According to r2SCAN+rVV10, the etch step CH3F(g) → CH3 (on 1 O) + F (on 1 Al), with the surface's O-Al and O-Al formed, and O-Al parted (CH3F breaking its C-F bond) on Al₂O₃ (amorphous, clean surface) (1.11 nm² surface cell) (remark: one patch of a glass that a learned potential made) has a scissile F–C bond length in the transition structure of 2.04 angstrom and a TS imaginary frequency (lower bound) of 338 cm⁻¹.